Simulation summary

We ran HSE on a thin film exposing the (001) face of silver chloride (AgCl) (approx. thickness 11 Å, Na instead of the outermost Ag) and found that its computed Eg (direct) is 4.768 eV.

We ran LDA on a two-dimensional crystal of ordered GeTe₀.₆₂₅Se₀.₃₇₅ and found that its electron affinity (EA) is 3.55 eV.